DFT results

| crystal | space group | system | method | remark | ω_max(Γ) [cm-1] |
|---|---|---|---|---|---|
| BiSnAg | No. 107 | - | LDA | without LO-TO splitting | 119 |
| Ni2Pt2W | No. 12 | - | MACE-MPA-0 (machine-learned potential) | without LO-TO splitting | 211 |
| GaNiCr4C2 | No. 187 | - | SevenNet-0 (machine-learned potential) | without LO-TO splitting | 606 |
| C52H46O4 | No. 2 | pressurized to 1 GPa | r²SCAN+D3(BJ) | without LO-TO splitting | 3309 |
| C3H5N5 | No. 14 | pressurized to 2 GPa | rVV10 | without LO-TO splitting | 3157 |
| AgAuIn3 | P2/m | - | MACE-MPA-0 (machine-learned potential) | without LO-TO splitting | 133 |
| Ni6CuAgIn4 | I4/mmm | - | GGA-PBEsol | without LO-TO splitting | 236 |
| AlNaSTe | No. 24 | - | PET-OMat-S (machine-learned potential) | without LO-TO splitting | 416 |